the aqueous cleavage of the Si-Si bond of Si(SiH3)(OH)2-SiH3 (a cluster model of silicon) by OH⁻, 4 further explicit waters, etchant at 1 mol/L, associative path by B3LYP-D4/C-PCM (remark: this method missed its lab check) → Gibbs free energy at 25 °C of the upper point relative to the lower point (points taken from the ωB97M-V barrier) 68.4 kJ mol⁻¹
reaction of the OH⁻ anion with SiF3–N(CH3)SiH3 (model compound for SiCN) that cleaves the Si–N linkage in water, plus 3 explicit H2O, etchant conc. 1 M, proceeding associatively by B3LYP-D4/C-PCM (remark: this method missed its lab check; ωB97M-V's Si-N barriers are far below those from measured etch rates) → Gibbs free energy at 25 °C of the upper point relative to the lower point (points taken from the ωB97M-V barrier) 42.7 kJ mol⁻¹
oxidation of the Si–H bond in the silicon cluster model Si(SiH3)3–H by aqueous H2O2, microsolvated by 6 additional waters, 1 mol/L etchant, concerted oxidation by B3LYP-D4/C-PCM (remark: this method missed its lab check) → Gibbs free energy at 25 °C of the upper point relative to the lower point (points taken from the ωB97M-V barrier) 138.4 kJ mol⁻¹
aqueous oxidation of the Si-H bond of Si-H at a corner of a ten-atom cage cut from silicon and capped with H, as on a (111) face (a cluster model of silicon) by peracetic acid with HF, one-step oxidation mechanism, with 3 additional explicit waters, etchant as a preformed complex at 1 M by B3LYP-D4/C-PCM (remark: this method missed its lab check) → Gibbs free energy at 25 °C of the upper point relative to the lower point (points taken from the ωB97M-V barrier) 119.3 kJ mol⁻¹
reaction in water in which H2O2, acting with HCl, oxidizes the Si–Ge bond of SiH2(OH)-GeH3 (a molecular model of SiGe), microsolvated by 3 additional waters, 1 M etchant with its components preassociated, oxidation via a stepwise route by B3LYP-D4/C-PCM (remark: this method missed its lab check; ωB97M-V's barriers for Ge and SiGe are far above those from measured etch rates) → Gibbs free energy at 25 °C of the upper point relative to the lower point (points taken from the ωB97M-V barrier) 71.5 kJ mol⁻¹
the aqueous cleavage of the Ti-O bond of TiF3-OSi(OH)3 (a cluster model of a silicate of Ti) by H2O2 (keeping its O-O bond), 3 further explicit waters, etchant at 1 mol/L, a path on which the metal first binds the new group by B3LYP-D4/C-PCM (remark: this method missed its lab check; the metal has fewer neighbors than in many solids, so may react far more easily than its film; the metal may hold too few waters; ωB97M-V's barriers on metals are below measured ones; forms with a further bridge, which can be much lower, were left out) → Gibbs free energy at 25 °C of the upper point relative to the lower point (points taken from the ωB97M-V barrier) 12.8 kJ mol⁻¹
hydrolysis of the Si–N bond in the silicon nitride cluster model Si(NH2)2(OH)-NHSiH3 by water in aqueous solution, 1 further explicit water, in pure water, associative path by B3LYP-D4/C-PCM (remark: this method missed its lab check; ωB97M-V's Si-N barriers are far below those from measured etch rates) → Gibbs free energy at 25 °C of the upper point relative to the lower point (points taken from the ωB97M-V barrier) 79.1 kJ mol⁻¹
NH3-mediated aqueous Si–O bond hydrolysis in the Si(NH2)2(OH)-OSiH3 cluster model of SiO_xN_y, plus 3 explicit H2O, etchant conc. 1 M, proceeding associatively by B3LYP-D4/C-PCM (remark: this method missed its lab check; probably overstates the barrier, as another protonated group would leave first) → Gibbs free energy at 25 °C of the upper point relative to the lower point (points taken from the ωB97M-V barrier) 85.9 kJ mol⁻¹
Ga–O bond cleavage in GaF2(H2O)-OGa(OH)2(H2O) (a cluster model of Ga2O3) by HF together with H3O⁺ in aqueous solution, explicit solvation by 3 extra waters, 1 molar etchant in preassociated form, bond from metal to entering group formed first by B3LYP-D4/C-PCM (remark: this method missed its lab check; the metal has fewer neighbors than in many solids, so may react far more easily than its film; the metal may hold too few waters; ωB97M-V's barriers on metals are below measured ones; forms with a further bridge, which can be much lower, were left out) → Gibbs free energy at 25 °C of the upper point relative to the lower point (points taken from the ωB97M-V barrier) 41.6 kJ mol⁻¹
the aqueous cleavage of the Si-H bond of Si(SiH3)F2-H (a cluster model of silicon) by OH⁻ with N(CH3)4⁺, 3 further explicit waters, etchant at 1 mol/L, its parts already together, associative path by B3LYP-D4/C-PCM (remark: this method missed its lab check; another path, with a much lower barrier, may be taken instead) → Gibbs free energy at 25 °C of the upper point relative to the lower point (points taken from the ωB97M-V barrier) 71.6 kJ mol⁻¹
Si-N cleavage reaction in the SiN_x wet etch by aqueous H3PO4 (model cluster Si(OH)3-NHSiH3), 1 extra explicit H2O, etchant concentration 1 mol/L, stepwise via adduct by B3LYP-D4/C-PCM (remark: this method missed its lab check; ωB97M-V's Si-N barriers are far below those from measured etch rates) → Gibbs free energy at 25 °C of the upper point relative to the lower point (points taken from the ωB97M-V barrier) 25.2 kJ mol⁻¹
the aqueous cleavage of the Si-N bond of SiF2-NH in the ring SiF2NH(SiH2NH) (a cluster model of silicon nitride) by H3PO4, 3 further explicit waters, etchant at 1 mol/L, associative path by B3LYP-D4/C-PCM (remark: this method missed its lab check; ωB97M-V's Si-N barriers are far below those from measured etch rates) → Gibbs free energy at 25 °C of the upper point relative to the lower point (points taken from the ωB97M-V barrier) 36.9 kJ mol⁻¹
aqueous-phase HCl attack cleaving the Nb–N linkage of the NbO(OH)2-NHNbO(OH)2 cluster representing an oxidized niobium nitride surface, explicit solvation by 3 extra waters, 1 molar etchant in preassociated form, bond from metal to entering group formed first by B3LYP-D4/C-PCM (remark: this method missed its lab check; the metal has fewer neighbors than in many solids, so may react far more easily than its film; the metal may hold too few waters; ωB97M-V's barriers on metals are below measured ones; forms with a further bridge, which can be much lower, were left out) → Gibbs free energy at 25 °C of the upper point relative to the lower point (points taken from the ωB97M-V barrier) 29.9 kJ mol⁻¹
the aqueous cleavage of the Si-O bond of Si(OSiH3)(CH3)2-OSiH3 (a cluster model of a low-k organosilicate) by two HF, 3 further explicit waters, etchant at 1 mol/L, its parts already together, direct path with no adduct by B3LYP-D4/C-PCM (remark: this method missed its lab check) → Gibbs free energy at 25 °C of the upper point relative to the lower point (points taken from the ωB97M-V barrier) 91.4 kJ mol⁻¹
the aqueous oxidation of the Ge-Ge bond of Ge(OH)2-Ge on an edge of a ten-atom cage cut from germanium and capped with H, as on a (100) face (a cluster model of germanium) by H2O2, 3 further explicit waters, etchant at 1 mol/L, one-step oxidation by B3LYP-D4/C-PCM (remark: this method missed its lab check; ωB97M-V's barriers for Ge and SiGe are far above those from measured etch rates) → Gibbs free energy at 25 °C of the upper point relative to the lower point (points taken from the ωB97M-V barrier) 118.7 kJ mol⁻¹
wet-etch reaction in which aqueous F⁻ breaks the Si-Si bond of silicon modeled as a Si(OH)3-Si(SiH3)3 cluster, plus 3 explicit H2O, etchant conc. 1 M, proceeding associatively by B3LYP-D4/C-PCM (remark: this method missed its lab check) → Gibbs free energy at 25 °C of the upper point relative to the lower point (points taken from the ωB97M-V barrier) 55.2 kJ mol⁻¹
the aqueous cleavage of the In-O bond of InF2(H2O)-OIn(OH)2(H2O) (a cluster model of In2O3) by HCl, 3 further explicit waters, etchant at 1 mol/L, its parts already together, a path on which the metal first binds the new group by B3LYP-D4/C-PCM (remark: this method missed its lab check; the metal has fewer neighbors than in many solids, so may react far more easily than its film; the metal may hold too few waters; ωB97M-V's barriers on metals are below measured ones; forms with a further bridge, which can be much lower, were left out) → Gibbs free energy at 25 °C of the upper point relative to the lower point (points taken from the ωB97M-V barrier) 34.4 kJ mol⁻¹
aqueous acid attack by H3O⁺ on cluster-modeled ZnTe (Zn(OH)(H2O)2-TeH) with hydrolytic Zn-Te bond rupture, hydrolysis reaction, 3 additional explicit waters, etchant concentration 1 mol/L by B3LYP-D4/C-PCM (remark: this method missed its lab check; the metal has fewer neighbors than in many solids, so may react far more easily than its film; the metal may hold too few waters; ωB97M-V's barriers on metals are below measured ones) → Gibbs free energy at 25 °C of the upper point relative to the lower point (points taken from the ωB97M-V barrier) 56.3 kJ mol⁻¹
cleavage by HF with H3PO4 of the Si–N bond of Si(OSiH3)3–NHSiH3, a silicon oxynitride cluster, in aqueous medium, microsolvated by 3 additional H2O, c(preassociated etchant) = 1 mol/L, associative path by B3LYP-D4/C-PCM (remark: this method missed its lab check; ωB97M-V's Si-N barriers are far below those from measured etch rates) → Gibbs free energy at 25 °C of the upper point relative to the lower point (points taken from the ωB97M-V barrier) 50.2 kJ mol⁻¹
reaction in water in which H2O2, acting with the F⁻ anion, oxidizes the Ge–Si bond of Ge(SiH3)3-SiH3 (a molecular model of SiGe), microsolvated by 3 additional waters, 1 M etchant with its components preassociated, oxidation via a stepwise route by B3LYP-D4/C-PCM (remark: this method missed its lab check; ωB97M-V's barriers for Ge and SiGe are far above those from measured etch rates) → Gibbs free energy at 25 °C of the upper point relative to the lower point (points taken from the ωB97M-V barrier) 91.9 kJ mol⁻¹
reaction of the silicon oxynitride model cluster Si(OH)3-OSi(NH2)3 with aqueous F⁻ to break the Si–O bond, plus 3 explicit H2O, etchant conc. 1 M, proceeding associatively by B3LYP-D4/C-PCM (remark: this method missed its lab check) → Gibbs free energy at 25 °C of the upper point relative to the lower point (points taken from the ωB97M-V barrier) 64.7 kJ mol⁻¹
hydrolytic cleavage of the molybdenum–oxygen bond of the MoO3 model compound MoO2(OH)-OMoO2OH by H2O in an aqueous medium, microsolvated with 1 extra H2O, in neat H2O, hydrolysis mechanism by B3LYP-D4/C-PCM (remark: this method missed its lab check; the metal has fewer neighbors than in many solids, so may react far more easily than its film; the metal may hold too few waters; ωB97M-V's barriers on metals are below measured ones; forms with a further bridge, which can be much lower, were left out) → Gibbs free energy at 25 °C of the upper point relative to the lower point (points taken from the ωB97M-V barrier) 20.8 kJ mol⁻¹
aqueous reaction SiF3-NHSiF3 + OH⁻ (Si–N scission, SiN_x cluster model), plus 3 explicit H2O, etchant conc. 1 M, proceeding associatively by B3LYP-D4/C-PCM (remark: this method missed its lab check; ωB97M-V's Si-N barriers are far below those from measured etch rates) → Gibbs free energy at 25 °C of the upper point relative to the lower point (points taken from the ωB97M-V barrier) 82.2 kJ mol⁻¹
the aqueous cleavage of the Si-Cl bond of Si(SiH3)3-Cl (a cluster model of silicon after a halogen's etch) by acid hydrolysis with H3O⁺, 6 further explicit waters, etchant at 1 mol/L, direct path with no adduct by B3LYP-D4/C-PCM (remark: this method missed its lab check; probably too high, as the hydronium must stay beside the bond) → Gibbs free energy at 25 °C of the upper point relative to the lower point (points taken from the ωB97M-V barrier) 55.7 kJ mol⁻¹